Computed values

* trigonal BaNi2As2 (space group P-3m1): PET-OMat-S (machine-learned potential) bulk modulus 71 GPa
* orthorhombic Hg2ZnSSe2 (space group Imm2): MACE-MPA-0 (machine-learned potential) bulk modulus 45 GPa